{"compound": "BiF4Tl (10-1)", "space_group": "No. 11", "method": "r2SCAN+rVV10", "surface energy [J/m²]": 0.36}
{"compound": "HgTe", "space_group": "No. 216", "method": "r2SCAN+rVV10", "formation energy [eV per atom]": -0.16, "observed": "formation enthalpy -32.2 kJ/mol (cubic, 298 K)"}
{"compound": "O5Sc2Te", "space_group": "No. 14", "method": "HSE06", "calculated band gap [eV]": 4.95}
{"compound": "Cd2GaLiTe4", "space_group": "No. 82", "system": "Vac_Cd×", "method": "r2SCAN+rVV10", "change of the net moment by a vacancy [μB]": 2}
{"compound": "Be8Cd7PbSn16P32", "space_group": "P-4", "system": "(112) surface", "method": "r²SCAN", "surface energy [J/m²]": 0.73}
{"compound": "B2Ir5Mg3", "space_group": "No. 127", "method": "r²SCAN", "magnetic moment [μB per atom]": 0.00}
{"compound": "inverse perovskite Er3InN (100)", "method": "RPBE", "adsorption energy of N by RPBE [eV]": -2.84}
{"compound": "C48Cr47Hf", "space_group": "No. 189", "method": "r²SCAN", "volume [Å³ per atom]": 8.3}
{"compound": "Na8Sb4Sn (111)", "space_group": "No. 227", "method": "r2SCAN+rVV10", "ionization energy [eV]": 3.03}
{"compound": "TlHgSe", "space_group": "C2/m", "method": "HSE06", "calculated least direct gap [eV]": 1.20, "calculated band gap with spin-orbit coupling [eV]": 0.78}
{"compound": "high-pressure monoclinic NbS3", "method": "r2SCAN+D4", "formation energy [eV per atom]": -0.97}
{"compound": "stillwellite-type BGeO5Pr", "space_group": "No. 144", "method": "HSE06", "density [g/cm³]": 5.29, "energy above competing phases [meV/atom]": -19}